First-principles data

Crystal  Symmetry  System  Functional  Remark  Result
clean a-HfO2 slab  -  reaction Hf(NMe2)4 → Hf(NMe2)3* + NMe2* (dissociative adsorption), cell area 1.19 nm²  HSE06-D3(BJ)//r2SCAN+rVV10  not checked against measurements; one patch of a glass that a learned potential made  reaction energy relative to the separated reactants -3.33 eV; reaction energy (from the separated reactants to the product, at the best site found) -4.68 eV
tetragonal P42/nmc phase of ZrO2 with La (6.25% of cation sites) and Si (3.12% of cation sites), charge-balanced by vacancies on 1.56% of the O sublattice  -  zero external stress, random alloy modelled by one Zr29La2SiO63 SQS  HSE06 on r2SCAN+rVV10 geometries  not checked against measurements  calculated energy gap (counting any defect levels) 5.61 eV
perovskite polymorph of SrTiO3  -  (110) film clamped to the lattice of LaNiO3, space group Imm2, pseudocubic axes a ≤ b  DFT-PBEsol  the same calculation in PBEsol on the r2SCAN+rVV10 structure missed its lab check  optical dielectric constant ε_opt (E ∥ a) 6.26; ε∞ (E ∥ b) 6.26; high-frequency relative permittivity parallel to the c axis 6.29
gaseous InMe3(NMe3)  -  name: trimethyl(trimethylamine)indium  r2SCAN-D4//ωB97X-D3(BJ)  not checked against measurements; the ion is at best metastable; a dipole-bound anion wouldn't show in this basis  adiabatic EA (anion relaxes to weakly associated fragments) -0.30 eV
the reaction MoO2Cl2(g) + 5 SiH2Cl2(g) → MoSi2(s) + 3 SiCl2(g) + 6 HCl(g) + 2 H2O(g)  -  -  optB88-vdW//rev-vdW-DF2  this method missed its lab check, putting depositions too far uphill  reaction energy from total electronic energies 6.94 eV; reaction free energy ΔG(T = 200 °C, pi = 1 bar for each gas) 3.82 eV; reaction free energy ΔG(T = 300 °C, pi = 1 bar for each gas) 3.16 eV; reaction free energy ΔG(T = 400 °C, pi = 1 bar for each gas) 2.50 eV
boron–antimony neutral-atom pair in isolation  -  lowest potential curve found, separated-atom asymptote set to zero  scalar-relativistic ωB97M-V  not checked against measurements  potential energy of interaction with the atoms 0.9 Å apart 74.08 eV; potential energy of interaction with the atoms 1 Å apart 47.84 eV; potential energy of interaction with the atoms 1.1 Å apart 31.01 eV; potential energy of interaction with the atoms 1.2 Å apart 19.72 eV; potential energy of interaction with the atoms 1.3 Å apart 11.96 eV; potential energy of interaction with the atoms 1.4 Å apart 6.657 eV
Ag at the symmetric Σ11 (113)[1-10] tilt GB in face-centered cubic Ir  -  dopant on Ir site, 1.17 dopant atoms/nm²  PBEsol + SOC + Landauer transport  the same calculation in r2SCAN missed its lab check on pure metals' clean boundaries; may not be converged  increase in resistance-area product over the clean boundary 0.060 fΩ m²; specific resistance 0.389 fΩ m²; average electron reflection coefficient 43.0 %; specific Landauer conductance (per unit area) 1.106 ×10¹⁵ S/m²
O vacancy close to the Si(001)/SiO2 interface  -  1.3 Å into the amorphous SiO2 from interface 1, total charge +1, reaction: Si-H-Si → Si-Si + H on a nearby anion  HISS  one path at one site in one model; not checked against measurements  barrier for the forward reaction 2.51 eV
polar orthorhombic (Pca21) ZrO2 with Te on 3.12% of the cation sites  -  stress-free, one SQS (Zr31TeO64), homogeneous switching, polar layers become spacers and spacers become polar  DFT (LDA)  not checked against measurements  ΔE between final and initial polarization states, E_final − E_initial, with dopants kept on their original sites 0.0 meV per formula unit; switched charge density along c divided by two (Ps) 54.4 μC/cm2
monoclinic ZrO2  P21/c  interstitial F, net spin 1 μB at charge 0 and 0 μB at charge -1, in a metastable form at charge 0  DD-r2SCAN  the host also self-traps holes; from an extrapolated curve; such barriers missed their lab check, and real ones can be far lower  classical barrier to hole trapping by the defect in charge state -1, from configuration-coordinate curves 0.01 eV
clean Ru(0001)  -  reaction RuO4 → RuO4* (between the inhibitors) at a full inhibitor layer of butylphosphonic acid (bound by BuPO3H2 → PC4H10O3* + ½ H2; 5.7 per nm²), less one molecule per cell,, surface cell area 1.57 nm²  r2SCAN+rVV10  not checked against measurements; other bonds change too; the reference layer relaxed to a lower form; the top may be a constrained point on the way into the layer  energy of the transition state with respect to the separated reactants -1.41 eV
reaction CH2NH* → CH2N* + H* on Si-terminated ZrSi2(021) (axes c < a < b)  -  -  optB88-vdW//rev-vdW-DF2  the same calculation in rev-vdW-DF2 missed its lab check  energy barrier for the surface reaction from the adsorbed initial state 1.15 eV; ETS relative to the gas-phase reactant -0.76 eV
polar tetragonal (P4mm) KNbO3(001) slab between the (001) faces of two short-circuited platinum electrodes  -  17 cation planes thick, ending in NbO2, fcc Pt strained to fit the film, abrupt single-domain model  RPBE on r2SCAN+rVV10 geometries  not checked against measurements; sensitive to the k-mesh; carriers spilled into the film in r2SCAN+rVV10, so barriers and fields reflect a pinned band edge, not the interface  through-thickness electric field in the film (positive along P, negative against it) -1.4 MV/cm
Σ27 (552)[1-10] symmetric tilt grain boundary in fcc Cu  -  -  RPBE  not checked against measurements  W_sep (work of separation) 1.84 J m-2
clean Rh(111)  -  O atom (bonded to H and C, and to Rh of the surface) of intact adsorbed CF3COOH, 1.01 nm⁻² coverage  r2SCAN ΔSCF on r2SCAN+rVV10 geometries  not checked against measurements  XPS chemical shift of O 1s vs. O bonded to H and C in the free CF3COOH molecule, corrected by adding the adsorbate-free surface's work function -3.87 eV; initial-state part of the O 1s shift (relative to O bonded to H and C in gaseous CF3COOH, after adding the adsorbate-free surface's work function) -0.26 eV; final-state (screening) part of the O 1s shift (relative to O bonded to H and C in gaseous CF3COOH, after adding the adsorbate-free surface's work function) -3.61 eV
amorphous InGaZnO4 of low density (5.53 g/cm³)  -  H atom (neighbours Zn at 1.78 Å (which has 4 O), In at 2.15 Å (6 O); nearest O at 2.10 and 2.46 Å) at interstitial H (charge 0; as H on metal; nearest metals Zn at 1.8 Å, In at 2.2 Å, In at 3.0 Å, Zn at 3.1 Å and Zn at 3.3 Å)  HSE06 on r2SCAN geometries  a learned potential made the glass; the structure isn't a minimum in HSE06; this form is never the stable one in HSE06  s-like net spin within the atom's PAW radius 0.228 electrons